{"formula": "Cs2LiScCl6", "sg": "R-3m", "case": "Li antisite on the Sc site, 3a position with (x, y, z) = (0, 0, 0)", "xc": "r2SCAN+rVV10 with HSE06 band edges", "remark": "further charges may be stable", "N_unpaired (q = 0)": 0.00, "N_unpaired (q = -1)": 1, "N_unpaired (q = -2)": 0.00}
{"formula": "Ge(SO3)2", "sg": "P2_1/c", "case": "Ga at the Ge position", "xc": "r2SCAN with HSE06 band edges", "remark": "further charges may be stable", "N_unpaired (q = +2)": 1, "N_unpaired (q = 0)": 1, "N_unpaired (q = -1)": 0.00}
{"formula": "ordered AgIn0.5Ga0.5O2", "sg": "P-3m1", "case": "vacant Ag site", "xc": "r2SCAN with HSE06 band edges", "N_unpaired (q = 0)": 1, "N_unpaired (q = -1)": 0.00}
{"formula": "orthorhombic zinc germanium nitride", "sg": "Pna2_1", "case": "vacant Zn site", "xc": "r2SCAN with HSE06 band edges", "N_unpaired (q = -1)": 1, "N_unpaired (q = -2)": 0.00}